Calculated properties

| formula | symmetry | case | method | remark | result |
|---|---|---|---|---|---|
| pristine ruthenium (0001) surface | - | one impact of a neutral 15 eV Ar atom, incident along the normal, aimed at a point 0.1 Å from the middle of the widest gap between the top atoms, on a line that passes 1.46 Å from Ru at the top and 1.58 Å from Ru at the top, slab at 0 K, depths below the host's highest atom, negative above it | r²SCAN molecular dynamics | one trajectory, not a mean | gain in potential energy (at 56.7 fs) 7.31 eV; gain in potential energy (at 76 fs) 8.36 eV; gain in potential energy (at 91.2 fs) 7.79 eV; gain in potential energy (at 105.4 fs) 6.88 eV; gain in potential energy (at 119.4 fs) 7.37 eV; gain in potential energy (at 133.4 fs) 7.24 eV |
| GaN | - | iridium atom occupying a gallium lattice site (Ir$_{Ga}$), net spin 2 μB at charge 0 and 3 μB at charge -1 | HISS | from an extrapolated curve; such barriers missed their lab check, and real ones can be far lower | classical capture barrier from the configuration-coordinate curves (hole capture at charge -1) 1.50 eV |
| beta-SiC | - | strontium atom occupying a carbon lattice site (Sr$_{C}$) | r²SCAN | - | distance from the Sr atom to its nearest neighbour, Si (charge +1) 2.50 Å; displacement of the Sr atom from the lattice site (charge +1) 0.87 Å |
| gas-phase dissociation InBr3(thf) → InBr3 + THF | - | thf: tetrahydrofuran | B2GP-PLYP-D3(BJ)//ωB97X-D3(BJ) | not checked against measurements | bond dissociation energy at 0 K 1.17 eV |
| Na$_{3}$Cu$_{4}$S$_{4}$ | Pbam | r2SCAN structure, axes c < a < b | r²SCAN | - | product ρλ of resistivity and mean free path (constant mean free path, along a) 1020 ×10⁻¹⁶ Ω m²; product ρλ of resistivity and mean free path (constant mean free path, along b) 1090 ×10⁻¹⁶ Ω m²; product ρλ of resistivity and mean free path (constant mean free path, along c) 14.3 ×10⁻¹⁶ Ω m²; product ρλ of resistivity and mean free path (constant mean free path, from the conductivity's mean over directions) 41.8 ×10⁻¹⁶ Ω m² |
| V_O defect in amorphous In-Ga-Zn oxide, In/Ga/Zn = 2/3/1 | - | 174-atom sample no. 5 | r²SCAN | a learned potential made the glass; not checked against measurements; the RPA puts such levels lower in energy | transition level below conduction band (+2/0, between each charge's most stable site) -0.49 eV |
| a-SiO$_{2}$ (4.1 OH/nm²) | - | reaction O-[C4H12NSi]* + Ru(EtCp)(NC4H4) → O-Ru(NC4H4)* + [C4H12NSi]EtCp (Ru(EtCp)(NC4H4) = (ethylcyclopentadienyl)(pyrrolyl)ruthenium) at a full inhibitor layer of bis(dimethylamino)dimethylsilane (bound by SiMe2(NMe2)2 + H* → SiC4H12N* + C2H7N; 2.1 per nm²), less one molecule per cell,, 1.45 nm² cell, gas at 10 Pa | transition-state theory on ωB97M-V//r²SCAN+rVV10 | not checked against measurements; from a constrained structure, not a true saddle; one patch of a glass that a learned potential made; the reference layer relaxed to a lower form; the slab has a lower form; with estimated vibrations | log10 of the rate constant of the reaction from the adsorbed state in s⁻¹ (250 °C) -36.6 |
| Mo((CH3)3CN)2Cl2 adsorbed on Mo(110) precovered with 6.8 N per nm² | - | 1.75 nm² cell | rev-vdW-DF2 | the surface itself rearranges; the layer rearranges into a higher form than its reference, and a lower one may exist; it may split as it lands | longest Mo-Cl bond length within the adsorbate 2.85 Å |
| gaseous Rh(SiH2Cl)(PF3)2 | - | - | ωB97X-D3(BJ) | - | dipole moment 1.39 D |
| reactant complex of the gas-phase reaction Si(CH3)3(N(CH3)2) + cyclo[OSiH2OSiH2OSiH2] → Si(CH3)3(OSiH2OSiH2OSiH2N(CH3)2) | - | singlet; second reactant: a molecular model of a siloxane ring of three Si; surface modeled: silica | ωB97X-D3(BJ) | - | Si-N distance (bond that the reaction forms) 2.41 Å; Si-N Mayer bond order (bond that the reaction forms) 0.26 |
| a-TiO$_{2}$ (4.1 OH/nm²) | - | reaction Hf(OiPr)4 → Hf(OiPr)3* + OiPr* (Hf(OiPr)4 = tetraisopropoxohafnium), 1.46 nm² cell | ωB97M-V//r²SCAN+rVV10 | r2SCAN+rVV10 missed its lab check on barriers; a lower path may exist; one patch of a glass that a learned potential made | activation barrier (from the adsorbed state) 0.87 eV; transition-state energy (relative to the separated reactants) -2.23 eV |
| two H sitting in one O vacancy of amorphous In-Ga-Zn oxide having In:Ga:Zn = 3:2:1 | - | mean over sites | r²SCAN | a learned potential made the glass; not checked against measurements | reaction energy per H of filling the vacancy from H2 gas (negative if favourable) (charge 0 when empty and 0 when filled, Fermi level at the conduction band minimum) 0.11 eV; reaction energy per H of filling the vacancy from H2 gas (negative if favourable) (charge +2 when empty and 0 when filled, Fermi level at the conduction band minimum) 0.34 eV |
| tetragonal perovskite BaTiO$_{3}$ | - | boron atom occupying a titanium lattice site (B$_{Ti}$), with the pure elements as reservoirs | HSE06 | the perfect host is probably unstable at 0 K; a hybrid suits this metal reservoir poorly; not checked against measurements | formation energy with Fermi level in mid gap 4.27 eV; most stable charge with Fermi level in mid gap -1 e; formation energy with Fermi level at valence band top (charge -1) 5.95 eV |
| Mo(CH3C(CH2)(CH3)N)((CH3)3CN) adsorbed on Si-terminated hexagonal MoSi2(10-11) | - | - | optB88-vdW//rev-vdW-DF2 | the same calculation in rev-vdW-DF2 missed its lab check | formation energy (against Mo(s), CH4(g), NH3(g) and H2(g)) 4.26 eV |
| polar orthorhombic (Pca21) HfO$_{2}$ with Sm on 6.25% of the cation sites and compensating vacancies on 1.56% of the O sites | - | stress-free, one quasi-random Hf30Sm2O63 cell, lowest unconstrained path found for polarization reversal in 32 formula units | PBEsol | not checked against measurements | switching barrier 48.3 meV per formula unit |
| V_O defect in amorphous In-Ga-Zn oxide, In/Ga/Zn = 1/1/4 | - | mean over 3 sites with 1 Ga + 2 Zn around the O site | HSE06 | a learned potential made the glass; probably too shallow; leaves out levels buried in the valence band; some of its traps are shallow in r2SCAN, and may ionise in a larger cell | filled Kohn-Sham defect level relative to the conduction band minimum (charge 0) -1.82 eV |